| crystal | space group | functional | result |
|---|---|---|---|
| Li$_{2}$CrO$_{4}$ | #227 | r2SCAN meta-GGA | Fröhlich coupling constant for electrons 4.20; large-polaron binding energy E$_{p}$ (electrons) 322.8 meV; hole Fröhlich coupling constant α 3.68; hole Fröhlich polaron binding energy E$_{pol}$ 280.6 meV; ε$_{∞}$ (polaron model input) 3.58; ε$_{static}$ (polaron model input) 12.3 |
| K$_{2}$NaIF$_{2}$ | #123 | r2SCAN meta-GGA | Fröhlich coupling constant for electrons 3.77; large-polaron binding energy E$_{p}$ (electrons) 103.5 meV; electron large-polaron effective mass 0.938 m_e; hole Fröhlich coupling constant α 9.63; ε$_{∞}$ (polaron model input) 2.49; ε$_{static}$ (polaron model input) 6.8 |
| Ba3In2P4 | C2/c | r²SCAN+rVV10 | Fröhlich coupling constant for electrons 1.22; large-polaron binding energy E$_{p}$ (electrons) 33.6 meV; electron large-polaron effective mass 0.755 m_e; hole Fröhlich coupling constant α 1.05; hole Fröhlich polaron binding energy E$_{pol}$ 29.7 meV; phonon-renormalized hole mass (Fröhlich polaron) 0.594 m_e |